Computed values

Q: What does optB88-vdW give for an arsenic atom occupying a selenium lattice site (site 1 of 7) in Mo3 Se7 Ta1 Te1 (P1) (1 in 14) (remark: doubtful: it includes the strain energy of another functional's geometry)?
A: The ΔE_sub is 1.40 eV.

Task: estimate the r2SCAN meta-GGA result for a scandium atom occupying a tantalum lattice site in Ir2 Si2 Ta1 Zr1 (P2_1/m) (1 in 4).
Answer: ΔE_sub -1.00 eV

Task: estimate the HSE06 hybrid DFT result for a lithium atom occupying a gold lattice site in Ag2 Au3 Sr1 (P6/mmm) (1 in 18).
Answer: ΔE_sub -0.29 eV

Q: What does r²SCAN+SOC give for a vanadium atom occupying a tantalum lattice site (site 2 of 2) in C5 Ta4 Ti1 (R-3m) (1 in 16)?
A: The ΔE_sub is 0.39 eV.

Q: What does r2SCAN meta-GGA give for O substituting for C (site 2 of 3) in Ti4W4C5 (R3m) (1 in 10)?
A: The ΔE_sub is -1.96 eV.

Q: What does r2SCAN meta-GGA give for a strontium atom occupying a calcium lattice site in Ca1 Cu1 Sb1 (P6_3/mmc) (1 in 8)?
A: The ΔE_sub is -0.06 eV.

Q: What does DFT (PBEsol) give for an indium atom occupying a silver lattice site in Ag1 Au4 (I4/mmm) (1 in 5) (remark: doubtful)?
A: The ΔE_sub is -0.39 eV.

Q: What does vdW-DF give for a gold atom occupying a silicon lattice site in ditantalum silicide (Ta2Si) (I4/mcm) (1 in 8) (remark: doubtful: it includes the strain energy of another functional's geometry)?
A: The ΔE_sub is 1.94 eV.

Task: estimate the r2SCAN meta-GGA result for a boron atom occupying a nitrogen lattice site (next to 3 Hf and 3 Nb) in Hf1 N2 Nb1 (P-6m2) (1 in 24) (remark: doubtful: two programs disagree under PBEsol).
Answer: ΔE_sub 2.11 eV

Task: estimate the r2SCAN meta-GGA result for an indium atom occupying a magnesium lattice site in Ag2 Mg1 Sc4 Zn1 (R-3m) (1 in 4).
Answer: ΔE_sub -1.12 eV

Q: What does rVV10 give for a bromine atom occupying a chlorine lattice site in Ba1 Bi4 Cl2 O6 (I4/mmm) (1 in 4)?
A: The ΔE_sub is 0.27 eV.

Q: What does r²SCAN+rVV10 give for a copper atom occupying a titanium lattice site in cubic titanium trialuminide (1 in 8)?
A: The ΔE_sub is 1.78 eV.

Q: What does r²SCAN+SOC give for a chlorine atom occupying a tellurium lattice site in Cd1 Cu2 S2 Si1 Te2 (C2) (1 in 8) (remark: doubtful: it includes the strain energy of another functional's geometry)?
A: The ΔE_sub is 0.40 eV.

Q: What does MACE-MPA-0+D3(BJ) (machine-learned potential) give for Nb substituting for Hf in Y2HfO5 (C2/c) (1 in 4)?
A: The ΔE_sub is 3.18 eV.

Task: estimate the r2SCAN meta-GGA result for a cadmium atom occupying an indium lattice site (site 1 of 5) in Al1 As2 In5 N4 (P3m1) (1 in 15).
Answer: ΔE_sub 0.03 eV

Q: What does DFT (PBEsol) give for an iodine atom occupying a chlorine lattice site (2-fold site) in tetragonal cesium strontium chloride (1 in 18)?
A: The ΔE_sub is 0.98 eV.

Q: What does r2SCAN meta-GGA give for a niobium atom occupying a tantalum lattice site in Co1 Si1 Ta1 (F-43m) (1 in 8)?
A: The ΔE_sub is -0.05 eV.

Q: What does DFT-LDA give for a germanium atom occupying a gallium lattice site in D03 Fe3Ga (1 in 8)?
A: The ΔE_sub is -0.22 eV.

Task: estimate the rev-vdW-DF2 result for a sulfur atom occupying a nitrogen lattice site (next to 2 Ge and 1 Hf) in Ge1 Hf1 N2 O1 (Cm) (1 in 14) (remark: doubtful: it includes the strain energy of another functional's geometry).
Answer: ΔE_sub 0.57 eV

Task: estimate the SevenNet-0 (machine-learned potential) result for a bismuth atom occupying a vanadium lattice site in a sheet of Pd1 Te4 V1 (1 in 6).
Answer: ΔE_sub 1.12 eV

Task: estimate the HSE06 hybrid DFT result for Nb substituting for V (6-fold site) in V7Ni6 (R-3m) (1 in 28).
Answer: ΔE_sub 0.63 eV

Task: estimate the PET-OMat-S (machine-learned potential) result for a titanium atom occupying a manganese lattice site in Mn1 Nb1 Ru2 (P4/mmm) (1 in 8).
Answer: ΔE_sub -1.30 eV

Q: What does r2SCAN meta-GGA give for a cadmium atom occupying a zinc lattice site in Fe1 Ir2 Zn1 (P4/mmm) (1 in 8) (remark: doubtful: it includes the strain energy of another functional's geometry)?
A: The ΔE_sub is 1.12 eV.

Q: What does HSE06 hybrid DFT give for an antimony atom occupying a tellurium lattice site (next to 4 Hg) in Hg2 Te3 Zn1 (I-4m2) (1 in 15)?
A: The ΔE_sub is 1.35 eV.